formula; symmetry; case; functional; remark; result
one additional Sn atom in an H-free amorphous SiOC network with 9% C; -; Fermi level in the centre of the gap; PBEsol on r2SCAN geometries; "not checked against measurements; the glass is a bond-switching model; no lower charge was tried"; ground-state charge state 0.00 e
Ge diffusion along the Σ11 (113)[1-10] symmetric tilt grain boundary in fcc Cu; -; -; r²SCAN; this method missed its lab check; E_segr vs the solute in its ground-state site in bulk Cu (<0 = bound) -0.14 eV
otherwise clean InP(111)A (2×2); -; "reaction C(CH3)3* → H* + CH2C(CH3)2(g) (β-hydride elimination; the group's β H atom goes to the In atom that bore the alkyl) at two bonded surface atoms (In-C(CH3)3 and bare P), 1.80 nm² supercell"; HSE06-D3(BJ)//r2SCAN+rVV10; not checked against measurements; "ΔE_rxn (separated products) 1.33 eV; reaction energy to the adsorbed products, before desorption 0.54 eV; E_des (product) 0.79 eV"
α-Al2O3; R-3c; C on Al's site next to Si on Al's site, charge +1, spin 1/2, about C3 symmetry; DD-PBE0 on HSE06 geometries; -; "spin population summed over all Al atoms 0.05 electrons; spin population summed over all C atoms 0.69 electrons; spin population summed over all O atoms 0.27 electrons; spin population summed over all Si atoms 0.00 electrons"
amorphous In-Ga-Zn-O (In:Ga:Zn = 1:2:1); -; O atom (bonded to 2 In, 1 Ga and 1 Zn at 1.89 to 2.27 Å), quenched structure 6, no defects; r²SCAN; "such values missed their lab check; a learned potential made the glass"; "¹⁷O NMR quadrupolar coupling parameter C_Q 1.48 MHz; electric field gradient asymmetry parameter 0.71"
HCOO adsorbed on Ir(211) precovered with 1.6 (Cp) per nm²; -; 1.82 nm² cell; optB88-vdW//rev-vdW-DF2; the same calculation in rev-vdW-DF2 missed its lab check on clean surfaces; formation energy w.r.t. H2O(g) + CH4(g) + H2(g) 0.33 eV
wurtzite GaN with Sr on 4.17% of the cation sites and Ti on 4.17% of the cation sites; -; stress-free, one quasi-random Ga44Sr2Ti2N48 cell, lowest unconstrained path found for polarization reversal in 48 formula units; GGA-PBEsol; not checked against measurements; energy barrier to polarisation reversal, ΔE_b 97.5 meV per formula unit
Si; Fd-3m; Si-site Cu impurity at the 90-degree Shockley partial dislocation, Burgers vector 1/6⟨112⟩, line along ⟨110⟩, glide plane (111), core structure: glide set, with the double-period reconstruction, one defect per 15.4 Å of line; HSE06 on r2SCAN geometries; the same calculation in r2SCAN missed its lab check; "binding energy to the dislocation in charge state -1 (positive = attractive) 1.51 eV; binding energy to the dislocation in charge state +1 (positive = attractive) 1.36 eV"
the reaction CH3CH(CH3)OH* → CH3CH(CH3)O* + H* on Mo(110) precovered with 2.9 (CH3)3CN per nm²; -; 1.75 nm² cell; harmonic transition-state theory on r2SCAN+rVV10//rev-vdW-DF2; "the same calculation in rev-vdW-DF2 missed its lab check on clean surfaces' barriers; may be too fast, as any rise to the separated fragments isn't counted"; "log₁₀ of the forward rate constant k_f (s⁻¹) at 200 °C 12.0; log₁₀ of the forward rate constant k_f (s⁻¹) at 300 °C 12.1; log₁₀ of the forward rate constant k_f (s⁻¹) at 400 °C 12.1"
indium zinc oxide (amorphous, 1 In per 3 Zn); -; "O atom (bonded to 1 In and 2 Zn; to 1 In and 3 Zn without the defect; 3.05 Å from the defect) at an O vacancy (charge 0; the missing O was bonded to 1 In and 3 Zn; nearest metals Zn at 1.5 Å, Zn at 1.5 Å, In at 2.1 Å, Zn at 2.5 Å and Zn at 3.0 Å)"; r²SCAN; "not checked against measurements; a learned potential made the glass; it may ionize in a larger cell; with the core hole its sign may differ"; "initial-state contribution to the O 1s binding energy shift from the average over O atoms in the defect-free film -0.17 eV; change in the atom's initial-state O 1s binding energy on introducing the defect 0.08 eV"
amorphous In-Ga-Zn-O (In:Ga:Zn = 1:1:2); -; "O atom (bonded to 1 In and 3 Zn; 3.50 Å from the defect) at an O vacancy holding two H (charge 0; as two H on metals; the missing O was bonded to 2 In and 2 Zn; nearest metals Zn at 1.8 Å, In at 2.2 Å, In at 2.4 Å, Zn at 2.6 Å and Ga at 3.3 Å)"; r²SCAN; "not checked against measurements; a learned potential made the glass; with the core hole its sign may differ"; "initial-state contribution to the O 1s binding energy shift from the average over O atoms in the defect-free film 0.60 eV; change in the atom's initial-state O 1s binding energy on introducing the defect 0.07 eV"
amorphous Ta3N5; -; one H2 molecule; transition-state theory on r2SCAN+rVV10; "not checked against measurements; a learned potential made the glass; for the intact gas, which may also react with the glass; may be too low, as a cell with no path isn't counted; uncertain by an order of magnitude or more; a real film may be far more permeable"; "median log10 gas permeability over 2 cells (mol·m⁻¹·s⁻¹·Pa⁻¹, dilute limit, 25 °C) -45.6; median log10 gas permeability over 2 cells (mol·m⁻¹·s⁻¹·Pa⁻¹, dilute limit, 200 °C) -33.8; median log10 gas permeability over 2 cells (mol·m⁻¹·s⁻¹·Pa⁻¹, dilute limit, 400 °C) -27.8"
m-ZrO2 (111) slab in vacuum (P21/c, 6 cation layers); -; Zr-site Y doping in the outermost metal layer, 2 Y and 1 vacant O site per 49 Å² of film, uncapped; r2SCAN+rVV10; not checked against measurements; "average ECN of Y 5.4; mean Y–ligand bond length 2.283 Å; average net Bader charge per Y atom 2.25 e; nearest-neighbor Y–Y distance 3.63 Å; min. V_O–Y spacing 1.97 Å; change in bond vectors far from the dopant atoms (mean) 0.01 Å"
4H-SiC; -; Be_{Si}-Cl_{C}, most stable configuration of each charge state; HSE; not checked against measurements; "change in defect formation energy at -1.5% volumetric strain under hydrostatic deformation, charge state -1, Fermi level at the VBM 199 meV; change in defect formation energy at +1.5% volumetric strain under hydrostatic deformation, charge state -1, Fermi level at the VBM -201 meV; E_form(ε_biax = -2%) − E_form(ε_biax = 0), (001) plane, q = -1, E_F = E_V 393 meV; E_form(ε_biax = +2%) − E_form(ε_biax = 0), (001) plane, q = -1, E_F = E_V -662 meV; formation energy at -1% strain under [100] uniaxial stress relative to the unstrained crystal, charge state -1, energetically most favourable orientation, Fermi level at the valence band maximum 1 meV; formation energy at +1% strain under [100] uniaxial stress relative to the unstrained crystal, charge state -1, energetically most favourable orientation, Fermi level at the valence band maximum -168 meV"
amorphous Si3N4 with 4.3 F and 4.3 NH per nm²; -; Ga atom (bonded to 3 C, and to N of the surface) of intact adsorbed GaMe3, coverage 0.86 per nm²; r2SCAN on r2SCAN+rVV10 geometries; "one small patch, and a learned potential made the glass; the surface is metastable, as it has a lower form"; "ground-state Bader charge of Ga 1.30 e; final-state Bader charge of Ga, including the core-hole charge 1.57 e; extra electrons in the adsorbate's Bader volumes with the core hole relative to the ground state (overestimate of charge transfer) 0.14"
low-density non-crystalline InGaZnO4 (mass density 5.53 g/cm³); -; "O atom (of a hydroxyl; neighbours Ga at 1.94 Å (which has 4 O), Zn at 2.08 Å (4 O), Zn at 2.11 Å (4 O); H at 0.986 Å; 0.99 Å from the defect) at interstitial H (charge +1; as a hydroxyl; nearest metals Zn at 2.5 Å, Ga at 2.5 Å, Zn at 2.5 Å, Ga at 2.7 Å and Zn at 3.0 Å)"; LAK with a full core hole on r2SCAN geometries; "such values missed their lab check; a learned potential made the glass"; "O K-edge XAS onset shift vs. the same atom in the defect-free structure 2.33 eV; O K-edge XAS spectral centroid relative to that of the same atom in the absence of the defect 0.91 eV"